DFT results

Sr2NHF2 [P3m1] by r2SCAN+rVV10 -> volume per atom 14.8 A^3/atom
Ba₄Zr₅O₈N₄ [I4/mmm] by r2SCAN+rVV10 -> volume per atom 15.3 A^3/atom